First-principles data

* rhombohedral In3AlPAs3 (R3m, No. 160), -3% strain applied along the [1-100] axis: HSE volume 26.0 A^3/atom